alpha-quartz SiO2 in P3221, Au on Si's site, charge -2, spin 1/2, about C1 symmetry, nucleus: O with 2 Si at 1.59 to 1.64 Å, 4.73 Å from the atom with the most spin by PBEsol on HSE06 geometries -> ¹⁷O Fermi contact term -9.34 MHz, anisotropic ¹⁷O hyperfine coupling constant b (A∥ = a + 2b) -1.21 MHz, ¹⁷O nuclear quadrupole coupling e²Qq/h -5.05 MHz, spin-up minus spin-down electron count in the atom's Voronoi cell 0.008 electrons
amorphous In-Ga-Zn oxide (In:Ga:Zn = 10:1:1), O atom (bonded to 3 In and 1 Zn at 1.92 to 2.28 Å), defect-free, quenched sample 1 by LAK on r2SCAN geometries (remark: such values missed their lab check; a learned potential made the glass) -> ¹⁷O quadrupole coupling C_Q (eQV_zz/h) -2.52 MHz
Gd-doped tetragonal (P42/nmc) HfO2 with Gd on 12.5% of cation sites and compensating vacancies on 3.12% of O sites, stress-free, one quasi-random Hf28Gd4O62 cell by DFT-HSE06 (remark: the same calculation in r2SCAN+rVV10 missed its lab check; the tetragonal cell is distorted, and is tetragonal only on average; the cell is held, and may deform if free) -> mean static k value at fixed strain 29.3, lowest eigenvalue of the clamped static dielectric tensor 26.3, intermediate principal component of the static permittivity tensor (clamped) 27.3, ε_max^S (static, largest principal value) 34.2
a-SiC:H with 42 at.% H (modeled as Si40C44H60), reaction Si-C + H2O → Si-OH + H-C of one molecule with one Si-C bond, at one 1.91 Å bond picked for a low product, with the attacked Si bonded to 1 H and 3 C, and the leaving C to 1 H and 3 Si at angles of 101°, 103° and 131° to the bond, with the molecule beside it, before it reacts by r2SCAN+rVV10 (remark: the glass is a bond-switching model) -> distance between the attacked Si and the leaving C 1.92 angstrom, Si–O_mol distance at the attacked Si 3.77 angstrom, internuclear distance r from the transferred H to the O of the attacking molecule 0.97 angstrom, separation between the departing carbon and the hydrogen being transferred 4.29 angstrom
OSG (SiCOH) with one methyl group per three Si atoms (modeled as Si30C10O55H30), one Ne atom, at one cell's bottleneck, in a ring of 13 Si and 13 O atoms, centred 1.55 Å from the nearest atom of the undisturbed glass, closest contact Ne to H 2.25 Å by r2SCAN+rVV10 (remark: not checked against measurements; the glass is a bond-switching model) -> permeation barrier (highest point on the lowest-barrier path through the glass, relative to the free gas) 0.16 eV, diffusion activation energy ED (maximum along the most favourable pathway through the glass, measured from the most stable site) 0.31 eV, ΔZPE (permeation barrier) 0.02 eV
AlN (aluminum nitride) in P6_3mc, (10-10) cleavage through a layer of substitutional Mg on Al sites, wurtzite structure, 1.62 Mg per nm² or 1 per 4 primitive cells of the plane, neutral cell, cut between atomic planes 1.79 Å apart, with Al and N outermost on both sides by DFT-r2SCAN -> max. atomic magnetic moment (rigid opening displacement δ = 0.25 Å) 0.39 Bohr magnetons, max. atomic magnetic moment (rigid opening displacement δ = 0.45 Å) 0.42 Bohr magnetons, max. atomic magnetic moment (rigid opening displacement δ = 0.65 Å) 0.45 Bohr magnetons, max. atomic magnetic moment (rigid opening displacement δ = 0.9 Å) 0.48 Bohr magnetons, max. atomic magnetic moment (rigid opening displacement δ = 1.4 Å) 0.52 Bohr magnetons, max. atomic magnetic moment (rigid opening displacement δ = 2.2 Å) 0.55 Bohr magnetons
bare Cu(100), ordered monolayer of the phosphonic acid C4H11O3P (R-PO(OH)2 → RPO3H* + ½ H2, R = butyl), 3.94 molecules per nm², 1 per cell by BEEF-vdW on rev-vdW-DF2 geometries (remark: not checked against measurements) -> grafting energy per molecule from the vapour onto the ungrafted surface (favourable when negative) -1.45 eV, work function of the bare surface 4.73 eV
TiCl4 adsorbate on the (110) face of fluorinated rutile TiO2, 5.2 terminal F/nm² and 5.2 bridging F/nm², coverage 0.87 per nm², intact by RPA+rSE@PBEsol//r2SCAN+rVV10 (remark: not checked against measurements; depends on the slab's thickness; the surface is metastable, as it has a lower form) -> adsorption energy (negative if bound) -0.41 eV
gas-phase reaction AuMe3(NCMe) → AuMe3 + MeCN, NCMe: acetonitrile by PBE0-D3(BJ) -> Au-N bond length to the leaving ligand in the reactant 2.092 angstrom, total Mayer-Wiberg bond order to the leaving ligand 0.25, relaxed force constant of the dissociating bond 120 N/m, net Bader charge on the leaving group in the reactant 0.10 e, bond snapping energy (electronic, unrelaxed fragments) 100 kJ/mol
CaF2 (calcium fluoride) in Fm-3m, fluorite-type structure, in shear on (111) along [11-2], other stresses relaxed by RPBE -> true stress in shear at 1.4% strain 0.52 GPa, true stress in shear at 3.5% strain 1.28 GPa, true stress in shear at 7% strain 2.48 GPa, true stress in shear at 10.5% strain 3.51 GPa, true stress in shear at 14% strain 4.33 GPa, true stress in shear at 15.8% strain 4.54 GPa
B2 nickel monoaluminide in Pm-3m by DFT-r2SCAN (remark: not checked against measurements) -> total Fermi surface area, summed over both spins 42.0 Å⁻², mean Fermi velocity vF 7.90 ×10⁵ m/s, density of states at the Fermi level 0.395 states/(eV atom)
the reaction MoCl4* → MoCl3* + Cl* on Mo(110) precovered with 23.2 B per nm², 1.12 nm² cell by harmonic transition-state theory on r2SCAN+rVV10//rev-vdW-DF2 (remark: the same calculation in rev-vdW-DF2 missed its lab check on clean surfaces' barriers; an adsorbed state may be short-lived; the barrier may be too low, as DFT didn't follow the whole path; may be too fast, as any rise to the separated fragments isn't counted) -> base-10 logarithm of the forward reaction rate constant in s⁻¹ at 200 °C 3.0, base-10 logarithm of the forward reaction rate constant in s⁻¹ at 300 °C 4.8, base-10 logarithm of the forward reaction rate constant in s⁻¹ at 400 °C 6.1
InGaZnO4 (IGZO) in P2/m, defect pair of a gallium-site vacancy and an oxygen-site vacancy, with its cations ordered, on the O site with 2 Ga + 2 Zn neighbours at a mean 1.99 Å, net spin 1 μB at charge +2 and 2 μB at charge +1, in a metastable form at charge +2 by DFT-HSE06 (remark: may be a broken-symmetry spin state; one charge is never the lowest (negative U); such energies were too low in their lab check) -> vertical emission energy for radiative capture of an electron by the defect in charge state +2 1.70 eV, optical ionization energy (vertical) for hole detrapping from charge +2 1.32 eV
Si(100) 2×1 with both atoms of every dimer bearing one H, etch step H2O2(g) → H2O (near the surface, with no covalent bond to it) + O (on the site's own Ge and its neighbour Si), with the surface's Ge-Si (the named bond) parted (the first reaction of H2O2 near the Ge-Si dimer bond of (*Si)2(*SiH)GeH; Ge in place of the reacting Si atom), 1.18 nm² cell by ωB97M-V//r2SCAN+rVV10 (remark: r2SCAN+rVV10 missed its lab check on barriers; another bond may react more easily) -> activation barrier relative to the adsorbed state 1.33 eV, energy of the TS referenced to the separated reactants 1.09 eV, activation barrier in the reverse direction 5.83 eV, effective barrier, defined as the largest rise from any state to a later state 1.33 eV
polar o-ZrO2 with 9.38% of the cations replaced by Ca and 4.69% of the O sites left vacant as compensation, stress-free, one quasi-random Zr29Ca3O61 cell, single domain, axis 1 the long one and 3 along the polarization as counted from fluorite by DFT (LDA) (remark: not checked against measurements; the polar phase is strongly distorted; uncertain, as one strain is very soft; functionals disagree widely) -> piezoelectric tensor component d33 -2.8 pm/V
GaN(10-10), with one F on each top Ga and one H on each top N, band of the Ga-F stretch of F bonded to Ga (6 modes per cell), 1.0 nm² cell by r2SCAN+rVV10 -> mean bond distance of the stretching bonds 1.778 angstrom, longitudinal interatomic force constant (Cartesian IFC) of the bond 20.5 eV/Å²
Al3Ir in P6_3/mmc, (0001) top surface, current in that plane and perpendicular to [11-20], single crystal with fully diffuse surfaces by r2SCAN + a Boltzmann size-effect model (remark: not checked against measurements; its bulk resistivity comes from a calculation that missed its lab check; the lattice has imaginary phonons at 295 K in one or more functionals) -> line resistivity at 295 K (5 nm CD, aspect ratio 1) 114 μΩ-cm, line resistivity at 295 K (10 nm CD, aspect ratio 1) 70.0 μΩ-cm, line resistivity at 295 K (20 nm CD, aspect ratio 1) 46.7 μΩ-cm
gas-phase dissociative ionization e⁻ + CuCl(CNMe) → Cu(CNMe) + Cl⁺ + 2 e⁻, CNMe: methyl isocyanide by CCSD(T)//ωB97X-D3(BJ) (remark: not checked against measurements) -> thermodynamic threshold (T = 0 K) 18.24 eV
Σ99(557)[1-10] symmetric tilt GB in fcc Ir by DFT-r2SCAN (remark: a lower structure may exist) -> largest interstitial void radius, measured to the nearest nucleus 2.13 angstrom
bare (0001) face of ruthenium, reaction [C4H9S]* + MoCl5 → Cl* + [C4H9S]MoCl4 at a full inhibitor layer of butanethiol (bound by BuSH → C4H9S* + ½ H2; 5.7 per nm²), less one molecule per cell,, 1.57 nm² cell by rev-vdW-DF2//r2SCAN+rVV10 (remark: not checked against measurements; from a constrained structure, not a true saddle; the top may be a constrained point on the way into the layer) -> transition-state energy referenced to the reactants at infinite separation -1.07 eV
N vacancy near the SiO2/polar-GaN interfaces, 3.9 Å into the GaN from interface 1, the Ga face, (0001), of GaN against SiO2, at a site bonded to 4 Ga by DFT-HSE06 (remark: one site in one model; a metastable level; this method missed its lab check) -> Fermi level position above the GaN VBM where the stable charge state changes between +2 and +1 0.47 eV, E_CBM(GaN) − ε(+2/+1) 2.74 eV, defect level (+2/+1) above EV of a-SiO2 1.49 eV, EC − Et (+2/+1, a-SiO2) 5.98 eV
excess Sb atom in non-crystalline Al2O3, charge +1, Fermi level at mid-gap, mean over cells' lowest sites by DD-PBE0 on r2SCAN geometries (remark: not checked against measurements; a learned potential made the glass) -> solution energy relative to a free Sb atom -0.11 eV
amorphous In-Ga-Zn oxide (In:Ga:Zn = 1:1:4), Zn atom (bonded to 4 O; 2.80 Å from the defect) at an O vacancy holding one H (charge +1; as H on metal; the missing O was bonded to 4 Zn; nearest metals Zn at 1.9 Å, Zn at 2.1 Å, Zn at 2.4 Å, Zn at 2.8 Å and Zn at 2.9 Å) by DFT-r2SCAN (remark: such values missed their lab check; a learned potential made the glass) -> ⁶⁷Zn NMR quadrupolar coupling parameter C_Q 17.7 MHz, quadrupole asymmetry parameter η 0.47
amorphous Al2O3 film on amorphous InGa3Zn2O8, O atom (bonded to 3 Al at 1.74 to 1.99 Å; 2.5 Å from the defect's centre; 5.3 Å into the amorphous Al2O3 from the interface) at an O vacancy (charge +2; 5.2 Å into the amorphous Al2O3 from the interface) in a stack by HSE06 ΔSCF (remark: atoms' shifts narrowly missed their lab check; one small model of the interface) -> O 1s binding energy shift with respect to the same atom without the defect 0.98 eV